Computed values

bare Ru(0001), reaction HfCl4 → HfCl3* + Cl* at a full inhibitor layer of pivalic acid (bound by tBuCOOH → C5H9O2* + ½ H2; 3.8 per nm²), less one molecule per cell,, 1.57 nm² cell, gas at 10 Pa | transition-state theory on r2SCAN+rVV10 (remark: not checked against measurements; from a constrained structure, not a true saddle; the inhibitors move aside, over an unknown barrier; the rate leaves out the wait in a deeper state, so may be far too fast; the top may be a constrained point on the way into the layer; with estimated vibrations) | log10 of the prefactor of the reaction from the adsorbed state in s⁻¹ (250 °C): 13.0 | log10 of the rate constant of the reaction from the adsorbed state in s⁻¹ (250 °C): 7.8
a single Pt adatom on bare β-Si3N4(0001), unreacted with the surface | rev-vdW-DF2 (remark: the same calculation in r2SCAN+rVV10 missed its lab check; the program warned about an electronic state; the surface is metastable, as it has a lower form) | binding energy against the free atom (positive if bound): 5.53 eV
amorphous multicomponent oxide with In, Ga and Zn cations in a mole ratio of 4:2:3, Ga atom (bonded to 5 O; 3.73 Å from the defect) at an O vacancy (charge +2; the missing O was bonded to 2 In and 2 Zn; nearest metals In at 2.2 Å, Zn at 2.3 Å, Zn at 2.4 Å, In at 2.5 Å and In at 3.4 Å) | r2SCAN meta-GGA (remark: such values missed their lab check; a learned potential made the glass) | quadrupole coupling C_Q of ⁷¹Ga: -12.6 MHz | field-gradient asymmetry η: 0.73
amorphous InGaZnO4 generated with a cooling rate of 270 K/ps, In atom (neighbours O at 2.11, 2.15, 2.18, 2.29 and 2.55 Å; nearest metal In at 2.83 Å; 4.73 Å from the defect) with the most spin in its sphere at an O vacancy holding one H (charge 0; as H on metal; the missing O was bonded to 1 In, 1 Ga and 1 Zn; nearest metals Zn at 1.4 Å, Ga at 2.0 Å, In at 3.0 Å, In at 3.2 Å and Ga at 3.3 Å) | LAK on r2SCAN geometries (remark: not checked against measurements; a learned potential made the glass; it may ionize in a larger cell; the isotropic part lacks core polarization; this form is never the stable one in HSE06) | isotropic ¹¹⁵In hyperfine coupling: 3195 MHz | principal ¹¹⁵In hyperfine value (smallest in size): 3112 MHz | principal ¹¹⁵In hyperfine value (middle in size): 3116 MHz | principal ¹¹⁵In hyperfine value (largest in size): 3356 MHz
fluorinated silica glass (SiOF) at 7 at.% F (simulated as Si36F8O68), one He atom, single-cell bottleneck in a ring containing 8 silicon and 8 oxygen atoms, center-to-nearest-atom distance 2.41 Å in the pristine glass, closest approach 2.52 Å between He and O | PBE0-D3(BJ) on r2SCAN+rVV10 geometries (remark: not checked against measurements; the glass is a bond-switching model) | barrier to permeation (highest point of the easiest path through the glass, relative to the free gas): 0.07 eV | barrier to diffusion (highest point of the easiest path through the glass, relative to the lowest site): 0.11 eV
heavily phosphorus-doped 3C-SiC (F-43m, doping concentration 3.0×10²¹ cm⁻³, 6.25% C-site substitution), periodically repeated neutral dopants, lattice constants fixed at the undoped r2SCAN values | r2SCAN meta-GGA (remark: the same calculation in HSE06 missed its lab check) | change from spin-orbit coupling in the optical effective mass (undoped host with as many electrons in rigid bands): 0.0 %
orthorhombic TaIrSi in Pnma, r2SCAN-optimized geometry with lattice parameters b < a < c | r2SCAN + Boltzmann transport with a constant relaxation time (remark: this method missed its lab check on Hall coefficients for a constant mean free path; a component's sign depends on the scattering that is assumed) | ordinary weak-field Hall coefficient at 295 K (negative if electron-like) (field along a): -5.39 ×10⁻¹⁰ m³/C | ordinary weak-field Hall coefficient at 295 K (negative if electron-like) (field along b): -0.999 ×10⁻¹⁰ m³/C | ordinary weak-field Hall coefficient at 295 K (negative if electron-like) (field along c): -19.3 ×10⁻¹⁰ m³/C | ordinary weak-field Hall coefficient at 295 K (negative if electron-like) (averaged over directions): -8.57 ×10⁻¹⁰ m³/C
cubic indium monophosphide in F-43m, H at an interstitial site, charge state +1, free-carrier scattering neglected, defect concentration 1 × 10²⁰ cm⁻³, T = 300 K, RTA | r2SCAN + T-matrix and Boltzmann transport (remark: this method missed its lab check on dopants that give free carriers; the defect's scattering is probably a little low; rough, as an atom is too loosely held to be harmonic) | phonon frequency (below which 50% of the heat is carried): 1.5 THz | phonon mean free path (below which 50% of the heat is carried): 170 nm
substitutional Co on the W site with an adjacent H adatom in freestanding single-layer 2H-WS2 | dielectric-dependent range-separated hybrid r2SCAN (remark: such values missed their lab check) | transition level above valence band (+1/0): 0.78 eV | transition level below conduction band (+1/0): 2.14 eV | transition level relative to the vacuum level (+1/0): -5.65 eV | transition level above valence band (0/-1): 1.85 eV | transition level below conduction band (0/-1): 1.08 eV | transition level relative to the vacuum level (0/-1): -4.58 eV
monoclinic gallium sesquioxide, substitutional W impurity at the Ga site, at the Ga site with 6 O neighbors (average distance 2.00 Å), spin moment 0 μB in the +3 charge state and 1 μB in the +2 charge state | DD-r2SCAN (remark: from an extrapolated curve; such barriers missed their lab check, and real ones can be far lower) | classical capture barrier from the configuration-coordinate curves (electron capture at charge +3): 0.77 eV
gas-phase dissociative ionization e⁻ + AlMe(iBu) → Al(iBu)⁺ + CH3 + 2 e⁻ | ωB97M-V//ωB97X-D3(BJ) (remark: not checked against measurements) | thermochemical threshold energy at 0 K: 8.99 eV
the gas-phase dissociation WCl5(NCMe)⁺ → WCl4(NCMe)⁺ + Cl, NCMe: acetonitrile | ωB97M-V//ωB97X-D3(BJ) (remark: not checked against measurements; far from the other functionals) | dissociation energy at 0 K: 1.91 eV
AlCl2* dissociation to AlCl* + Cl* on the RhAl(110) surface exposing both Al and Rh | harmonic transition-state theory on RPBE//rev-vdW-DF2 | log10 of the forward rate constant in s⁻¹ (200 °C): 10.4 | log10 of the forward rate constant in s⁻¹ (300 °C): 10.8 | log10 of the forward rate constant in s⁻¹ (400 °C): 11.1 | log10 of the backward rate constant in s⁻¹ (300 °C, per site at unit coverages): 11.2
bare amorphous HfO2, reaction SiMe3(NMe2) → SiMe3* + NMe2* (SiMe3(NMe2) = (dimethylamino)trimethylsilane), 1.19 nm² cell, gas at 10 Pa | transition-state theory on rev-vdW-DF2//r2SCAN+rVV10 (remark: this method missed its lab check on sticking probabilities; a lower path may exist; one patch of a glass that a learned potential made) | log10 of the net rate per site in s⁻¹, ignoring competing reactions (150 °C): 0.8 | log10 of the net rate per site in s⁻¹, ignoring competing reactions (250 °C): 1.5 | log10 of the net rate per site in s⁻¹, ignoring competing reactions (350 °C): 0.7 | log10 of the net rate per site in s⁻¹, ignoring competing reactions (450 °C): 0.1
elementary step CNH2* + * → NH2* + C* on Rh(111) | rev-vdW-DF2 (remark: not checked against measurements) | reaction energy (each species adsorbed separately): 0.33 eV
gaseous ZnMe(OiPr), name: isopropoxo(methyl)zinc | binary-encounter-Bethe (BEB) theory on Hartree-Fock orbitals with an ωB97M-V threshold (remark: not checked against measurements) | peak total electron-impact ionization cross section: 15.1 Å² | electron energy at the peak of the ionization cross section: 82 eV